First-principles data

monoclinic gallium oxide, gallium-site lithium paired with an oxygen-site vacancy, charge -1, spin 1/2, on the O site with 3 Ga at a mean 1.91 Å and the Ga site with 6 O at a mean 2.00 Å, about C1 symmetry, nucleus: Ga with 3 O at 1.85 to 1.90 Å, with the most spin by DD-PBE0 on HSE06 geometries (remark: this charge is never the stable one; the isotropic part lacks core polarization) => isotropic ⁶⁹Ga hyperfine coupling a 3036 MHz, axial ⁶⁹Ga hyperfine coupling b (A∥ = a + 2b) 86.1 MHz
gallium nitride, gallium-site osmium, charge +2, spin 1/2, about Cs symmetry, nucleus: Ga with 4 N at 1.93 to 2.03 Å, 3.27 Å from the atom with the most spin, mean of 2 alike by r2SCAN on HSE06 geometries (remark: the isotropic part lacks core polarization; in a test radical the isotropic part was over 25% off the all-electron value) => isotropic ⁶⁹Ga hyperfine coupling a 23.0 MHz, axial ⁶⁹Ga hyperfine coupling b (A∥ = a + 2b) 4.87 MHz